{"formula": "SnCrCu2Se4", "sg": "Pm", "xc": "r2SCAN", "largest atomic moment [μB]": 3.20, "magnetisation [T]": 0.21, "size of the spin polarisation at Fermi level [%]": 21, "lead of parallel spins over the best other order [meV per magnetic atom]": 41}
{"formula": "Rh8B", "sg": "Fm-3m", "xc": "r2SCAN", "largest atomic moment [μB]": 0.07, "magnetisation [T]": 0.05, "size of the spin polarisation at Fermi level [%]": 6, "lead of parallel spins over the best other order [meV per magnetic atom]": 0.0}
{"formula": "Tc2NCl5", "sg": "Cmcm", "xc": "r2SCAN", "remark": "the magnetic order is undecided", "largest atomic moment [μB]": 0.51, "magnetisation [T]": 0.13, "size of the spin polarisation at Fermi level [%]": 100, "lead of parallel spins over the best other order [meV per magnetic atom]": 0.0}
{"formula": "CrSiO2F2", "sg": "Cmcm", "xc": "r²SCAN+rVV10", "largest atomic moment [μB]": 3.05, "magnetisation [T]": 0.00, "lead of parallel spins over the best other order [meV per magnetic atom]": -53}
{"formula": "Pa2MnO6", "sg": "P-3m1", "xc": "r²SCAN+U", "largest atomic moment [μB]": 4.43, "magnetisation [T]": 0.00, "lead of parallel spins over the best other order [meV per magnetic atom]": -2}
{"formula": "Os2MgO6", "sg": "P21/c", "xc": "r2SCAN", "largest atomic moment [μB]": 0.43, "magnetisation [T]": 0.00, "size of the spin polarisation at Fermi level [%]": 0.0, "lead of parallel spins over the best other order [meV per magnetic atom]": -21}
{"formula": "AuEuBaAs", "sg": "F-43m", "xc": "PBE", "largest atomic moment [μB]": 6.86, "magnetisation [T]": 0.70, "size of the spin polarisation at Fermi level [%]": 87, "lead of parallel spins over the best other order [meV per magnetic atom]": 9}
{"formula": "cubic double perovskite FeAgCs2Br6", "xc": "r²SCAN+U", "largest atomic moment [μB]": 3.95, "magnetisation [T]": 0.00, "lead of parallel spins over the best other order [meV per magnetic atom]": -72}
{"formula": "RbMgO6", "sg": "R-3", "xc": "r2SCAN", "largest atomic moment [μB]": 0.32, "magnetisation [T]": 0.31, "lead of parallel spins over the best other order [meV per magnetic atom]": 2}
{"formula": "CrKTe2", "sg": "R3m", "xc": "r2SCAN", "largest atomic moment [μB]": 3.25, "magnetisation [T]": 0.29, "lead of parallel spins over the best other order [meV per magnetic atom]": 0.0}
{"formula": "MoGaO3", "sg": "R3c", "xc": "r²SCAN+U", "largest atomic moment [μB]": 1.79, "magnetisation [T]": 0.64, "lead of parallel spins over the best other order [meV per magnetic atom]": 1}
{"formula": "MnTa2Si6", "sg": "C222", "xc": "PBE", "largest atomic moment [μB]": 0.98, "magnetisation [T]": 0.08, "size of the spin polarisation at Fermi level [%]": 60, "lead of parallel spins over the best other order [meV per magnetic atom]": 22}
{"formula": "LiBa2MgAs2", "sg": "Ibam", "xc": "r2SCAN", "largest atomic moment [μB]": 0.14, "magnetisation [T]": 0.06, "size of the spin polarisation at Fermi level [%]": 88, "lead of parallel spins over the best other order [meV per magnetic atom]": 35}
{"formula": "Hf6Co16Ge7", "sg": "Fm-3m", "xc": "r2SCAN", "largest atomic moment [μB]": 1.26, "magnetisation [T]": 0.00, "size of the spin polarisation at Fermi level [%]": 0.0, "lead of parallel spins over the best other order [meV per magnetic atom]": -37}
{"formula": "FeTaB", "sg": "P-62m", "xc": "r2SCAN", "largest atomic moment [μB]": 1.56, "magnetisation [T]": 0.00, "size of the spin polarisation at Fermi level [%]": 0.0, "lead of parallel spins over the best other order [meV per magnetic atom]": -108}
{"formula": "GaPtMn", "sg": "F-43m", "lab value": "saturation moment per atom 1.06 μB (C1_b half-Heusler)", "xc": "r2SCAN", "largest atomic moment [μB]": 3.99, "magnetisation [T]": 0.00, "size of the spin polarisation at Fermi level [%]": 0.0, "lead of parallel spins over the best other order [meV per magnetic atom]": -134.4}